Calculated properties

With ωB97M-V/C-PCM//B3LYP-D4, we obtain for the aqueous scission of the silicon–germanium bond in SiH(GeH$_{3}$)$_{2}$-GeH$_{3}$ (a molecular model for SiGe) by HF in the presence of H$_{3}$O⁺ (3 further explicit waters, etchant at 1 mol/L, its parts already together, direct path with no adduct) (remark: this method missed its lab check; the change with temperature is unreliable; a lower path may exist; ωB97M-V's barriers for Ge and SiGe are far above those from measured etch rates) a log10 of the Eyring rate per bond in s⁻¹ (80 °C, 1 mol/L of preassociated etchant) of -13.5. With r2SCAN-D4/SMD//B3LYP-D4, we obtain for the cleavage of the Si-H bond of Si(GeH$_{3}$)$_{3}$-H (a cluster model of SiGe) by F⁻ with NH$_{4}$⁺ in aqueous solution (3 further explicit waters, etchant at 1 mol/L, its parts already together, associative path) (remark: this method missed its lab check; the change with temperature is unreliable) a log10 of the Eyring rate per bond in s⁻¹ (80 °C, 1 mol/L of preassociated etchant) of -2.2.